Calculated properties

Bi_Ga in cubic AsGa was studied in r²SCAN with HSE06 band edges (remark: spin-orbit coupling matters here, and is left out; a charge may not be stable), where its E(+2/+1) - E_VBM equals 0.23 eV and its E_CBM - E(+2/+1) equals 1.12 eV.